NaLiTi4O8 (F-43m) by DFT-PBE => volume per atom 11 A^3/atom
NiHfO3 (R-3) by DFT-r2SCAN (remark: doubtful) => hole conductivity effective mass (directional harmonic mean) 4.761 m0
Hf3Sn3N8 (R-3m) by PET-MAD-S 1.6 (machine-learned potential) => volume per atom 13 A^3/atom
CuZnO2 (P3m1) by DFT-r2SCAN (remark: doubtful: it includes the strain energy of another functional's geometry) => total energy with respect to the R3m structure 0.59 meV atom⁻¹
Al8C3Si3 (C2/m) by DFT-PBEsol => density of states within about 0.4 eV of the Fermi energy 0.243 states/eV per atom
Ti3Co2Ni2Si5 (Pmm2), +1% biaxial strain in the (001) plane by WC => density of states within about 0.4 eV of the Fermi energy 0.417 states/eV per atom
PtNi3 (Cmmm) by DFT-PBE => net spin moment 0.5 Bohr magnetons per atom; vs measured: Ni0.75Pt0.25 (alloy): saturation moment per atom = 0.44 μB
AuBiSe2 (P3m1) by BLYP (remark: doubtful: it relaxed to a cell whose proportions differ from the given one's by over 8%) => calculated VBM–CBM gap 0.0 eV
LuTaO4 (P-4m2) by DFT-PBEsol => hole conductivity effective mass (directional harmonic mean) 1.512 m0
cubic SrVO3, spins ferromagnetic by DFT-PBE (remark: doubtful) => largest local magnetic moment (spin contribution) 0.328 μB
CdCuO2 (P3m1) by MACE-MPA-0 (machine-learned potential) (remark: without LO-TO splitting) => maximum zone-center phonon frequency (no LO-TO splitting) 465 1/cm
Mn3Cu3ZnAl5 (P4mm), -1.6% uniaxial strain along [100] by DFT-PBEsol => net spin moment 0.5 Bohr magnetons per atom